Crystal	Symmetry	Functional	Remark	Formation energy from the elements [eV per atom]	experimental value
InGa5AlSb7	R3m	r2SCAN+D3(BJ)	doubtful: it includes the strain energy of another functional's geometry	-0.20	-
W2Ru3PtNi2	Fmmm	DFT-PBEsol	-	-0.07	-
Ta2Ga	I4/mmm	rSCAN	doubtful: it includes the strain energy of another functional's geometry	-0.16	-
Rb2S (rubidium sulphide)	P42/mnm	DFT-PBEsol	-	-0.94	Rb2S (Fm-3m): formation enthalpy = -83.2 kcal/mol, or -1.2 eV/atom (298 K)